Computed values

Within LDA, trigonal hafnium titanium tin sulfide (HfTi2SnS8) (P3m1, No. 156) (at 3 gigapascals) is found to have a calculated smallest direct gap of 0.332 eV.
Within PBE0-1/3, trigonal W2Mo2S5Te3 (P3m1, No. 156) ([11-20] axis strained uniaxially by -0.8%) is found to have a calculated smallest direct gap of 2.215 eV.
triclinic C18H14O2Se2 (P-1, No. 2) (under biaxial strain of +1.5% in the (001) plane) was studied in r²SCAN+D4, where its calculated smallest direct gap equals 1.128 eV.
Within r²SCANh, hexagonal rubidium yttrium thallium selenide (RbY2TlSe4) (P-6m2, No. 187) ((11-20) plane strained biaxially by +2%, remaining dimensions unchanged) is found to have a calculated smallest direct gap of 3.625 eV.
Within r2SCAN, AgPbSeF (P4/nmm) is found to have a calculated smallest direct gap of 1.934 eV.
trigonal indium aluminum tungsten oxide (InAlW2O8) (P-3m1, No. 164) was studied in EV93, where its calculated smallest direct gap equals 4.423 eV.
Within HSE06+D3(BJ), triclinic C28H14F2N4 (P-1, No. 2) is found to have a calculated smallest direct gap of 0.453 eV.
triclinic Ba4SnGe3O12 (P1, No. 1) ((001) plane strained biaxially by +2%, remaining dimensions unchanged) was studied in vdW-DF2, where its calculated smallest direct gap equals 3.055 eV.